Simulation summary

Task: estimate the r2SCAN+rVV10 result for initially bare ZrN(100), after replacing 9.5 N per nm² by O (0.84 nm² cell) (remark: from a provisional projection).
Answer: mean O-Zr ICOHP (added O bonded to 5 Zr) -2.52 eV and mean O-Zr bond order ICOBI (added O bonded to 5 Zr) 0.33